At the rev-vdW-DF2//r²SCAN+rVV10 level, the reaction HfCp2Cl2 → Hf(C5H5)2Cl* + Cl* (HfCp2Cl2 = dichlorobis(cyclopentadienyl)hafnium) on bare Ru(0001) (1.01 nm² cell) (remark: not checked against measurements; other bonds change too) shows an energy of the adsorbed products relative to the separated reactants of -2.12 eV.
According to rev-vdW-DF2, the elementary step CH<sub>3</sub>OH* → CH<sub>3</sub>* + OH* on Mo(110) at an F precoverage of 10.7 nm⁻² (supercell area of 1.12 nm²) (remark: not checked against measurements; the layer rearranges into a lower form than its reference; the layer has a lower arrangement that the search missed) has a reaction energy for separately adsorbed reactants and products of -1.37 eV.
At the ωB97M-V//r²SCAN+rVV10 level, the reaction O-H* + Ru(tmm)(CO)3 → O-Ru(CO)3(tmm·H)* (Ru(tmm)(CO)3 = tricarbonyl(trimethylenemethane)ruthenium) at a full inhibitor layer of 1,3-dimethylimidazol-2-ylidene (bound by IMe + H* → C5H9N2*; 0.7 per nm²) on methylated a-SiO<sub>2</sub> slab modeling SiOCH, bearing 2.8 Si-CH<sub>3</sub> groups and 1.4 OH groups per nm² (surface cell area 1.45 nm²) (remark: not checked against measurements; one patch of a glass that a learned potential made; the slab may have a lower form) shows an energy of the adsorbed products relative to the separated reactants of -0.59 eV.